Simulation summary

[PBEsol+DMFT at 600 K with a fixed double counting, paramagnetic] CoNi₅ (P6̄2m, #189), double counting: fixed, kelvin: 600: DMFT-calculated electronic gap of the paramagnet = 0.0 eV, m*/m_DFT from DMFT = 2.3, electronic specific heat coefficient γ per formula unit from dynamical mean-field theory = 136.1 mJ/(mol K²), largest long-lived local moment along one axis in paramagnetic DMFT = 1.3 Bohr magnetons, largest equal-time local moment along one axis in DMFT = 1.77 Bohr magnetons
[HSE06 hybrid DFT] Ba₂HfSnO₆ (P3̄m1, #164): calculated bandgap energy = 5.62 eV
[DFT (PBE)] GaTeBr (P2₁/c, #14): mass per unit volume = 4.15 g/cm^3, atomisation energy per atom = 2.73 eV atom⁻¹ [expt.: GaTeBr (phase not stated): density 4.83 g/cm³]
[r2SCAN meta-GGA] PdF4 (P41212): net magnetic moment μ = 0.00 μB per atom
[r2SCAN meta-GGA] LuScCo₂Si₄ (Amm2, #38): volume per atom = 14.2 Å³/atom
[HSE06 hybrid DFT] NaCu₃Se₂ (R3m, #160): calculated bandgap energy = 0.18 eV
[r2SCAN+U] BaMn2AcO6 (Fm-3m): volume per atom = 12.3 Å³/atom
[a learned potential (on structures that it relaxed and DFT didn't)] LiCuVF₇ (P1̄, #2), ion: Li, by: vacancy, directions: 1: MLIP energy barrier for lithium migration via the vacancy mechanism = 0.35 eV